[HSEsol] tetragonal CaCl2 (calcium chloride) (P42/mnm, #136), (101) surface, thickness t = 3.5 Å: calculated band gap = 5.71 eV [expt.: bulk CaCl2 (Pnnm): band gap = 10.5 eV (single crystal, XPS and quantum yield)]
[MGGAC] orthorhombic AgZn4 (Immm, #71), (001) surface, thickness t = 13.6 Å: density of states within about 0.2 eV of the Fermi level = 0.286 states/eV per atom
[SG4] ZrTaSn2S8 (P2/m): density of states within about 0.4 eV of the Fermi level = 0.242 states/eV per atom
[AM05] corundum-type V2O3 (R-3c): density of states within about 0.4 eV of the Fermi level = 0.828 states/eV per atom, spin polarisation near the Fermi level = 48.80 %, largest spin moment on one atom = 1.226 μB [expt.: ordered moment = 1.2 μB (for V)]
[PET-OMat-S (machine-learned potential)] AgHg2GaSe4 (I-42m): formation energy = -0.32 eV per atom
[r2SCAN] hexagonal Sc3Zn4Sn2 (P-62m, #189): density of states within about 0.4 eV of the Fermi level = 0.428 states/eV per atom, shear modulus (Hill average) = 49.81 GPa, Young's modulus (Hill average) = 124.9 GPa, elastic constant C11 = 132.9 GPa, elastic constant C12 = 52.85 GPa, elastic constant C13 = 62.79 GPa
[TM] tetragonal TlCuMnSe2 (I-4m2, #119), neutral v_{Se} defect, supercell size: 25 atoms, reference: pure elements (remark: not the ground state; doubtful: it includes the strain energy of another functional's geometry): formation energy = 3.28 eV
[PBEsol] AuAsTe (P-1), (100) surface, 11.8 Å film: density of states within about 0.2 eV of the Fermi level = 0.377 states/eV per atom
[HSE06] Y2Sc5N7 (Immm): calculated widest gap near the Fermi level = 0.937 eV, calculated gap between filled and empty levels = 0.937 eV
[PET-OMat-S (machine-learned potential)] orthorhombic HfZn2Ga2 (Cmcm, #63): bulk modulus = 91 GPa
[HSE06] face-centered cubic gold, As_{Au} defect, site fraction 1/27: density of states within about 0.4 eV of the Fermi level = 0.220 states/eV per atom
[HSE06] hexagonal VRu3 (P63/mmc, #194), (10-10) surface, thickness t = 4.7 Å: work function = 4.69 eV
[HSE06] tetragonal Sc2InN3 (P4/mmm, #123): calculated widest gap near the Fermi level = 1.291 eV, calculated gap between filled and empty levels = 1.291 eV
[PBEsol] PtSbTe (P213), (001) surface, 13.1 Å film: surface energy = 0.51 J/m²
[r2SCAN] tetragonal FeSn4 (P4/mcc, #124) (remark: doubtful: it includes the strain energy of another functional's geometry): formation energy = 0.23 eV per atom
[v2-sregTM] tetragonal InSn3 (I4/mmm, #139), (100) surface, thickness t = 4.7 Å (remark: doubtful): density of states within about 0.2 eV of the Fermi level = 0.445 states/eV per atom
[HSE06] trigonal Ir2Pt (P-3m1, #164), (0001) surface, thickness t = 6.7 Å: calculated band gap = 0.00 eV
[vdW-DF3-opt2] RuCu2Al3 (P4/mmm) (remark: doubtful): density of states within about 0.4 eV of the Fermi level = 0.233 states/eV per atom
[HISS] WNi2 (P6/mmm), neutral W vacancy, 36-atom cell: density of states within about 0.4 eV of the Fermi level = 0.588 states/eV per atom
[TASK] ZrS2 (P63mc), Hf substituting for Zr, 1 in 8: calculated widest gap near the Fermi level = 1.764 eV, calculated gap between filled and empty levels = 1.764 eV [expt.: undoped ZrS2 (P-3m1): band gap = 1.82 eV]
[HLE16] orthorhombic CaMg2Ti2O7 (Imm2, #44): calculated widest gap near the Fermi level = 2.251 eV, calculated gap between filled and empty levels = 2.251 eV
[PBEsol] ceria (CeO2), Hf_{Ce} defect, site fraction 1/8: lattice constant a = 5.358 Å, mean distance from the doped site to its 8 nearest neighbours = 2.242 Å, change in volume per atom = -2.208 %
[SevenNet-l3i5 (machine-learned potential)] Y2NiSi2 (C2/m) (remark: without LO-TO splitting): highest zone-center phonon frequency = 320 cm⁻¹
[r2SCAN+rVV10] alpha-tin monoxide (P4/nmm, #129), Co_{Sn} defect, site fraction 1/16: density of states within about 0.4 eV of the Fermi level = 0.035 states/eV per atom, spin polarisation near the Fermi level = -25.51 %, net spin moment of the cell = 3 μB, largest spin moment on one atom = 2.529 μB
[r2SCAN] tetragonal Sc2AuAg3 (P4mm, #99), Cd_{Ag} defect (next to 5 Ag and 5 Sc), site fraction 1/12: density of states within about 0.4 eV of the Fermi level = 0.356 states/eV per atom
[r2SCAN] Pd8SnAs2 (P-1), (100) surface, 13.4 Å film: surface energy = 1.19 J/m²
[HSE06] rhombohedral Ge7Sb (R3m, #160) (remark: doubtful): formation energy = 0.34 eV per atom
[BEEF-vdW] orthorhombic SnGe13 (Imm2, #44), neutral v_{Ge} defect (site 1 of 7), 28-atom supercell: density of states within about 0.4 eV of the Fermi level = 0.172 states/eV per atom
[LDA] Si2GeSn (P2/m), (100) surface, 20.0 Å film, hydrogen-capped: work function = 4.24 eV
[TM] InS (indium monosulfide), two-dimensional crystal: ionization potential = 6.37 eV
[PBEsol] monoclinic Ti3Zn2Ga (C2/m, #12), Al_{Ga} defect, site fraction 1/6: density of states within about 0.4 eV of the Fermi level = 0.895 states/eV per atom
[r2SCAN] Ga2PSb (C2/m), (010) surface, 5.5 Å film: surface energy = 0.64 J/m²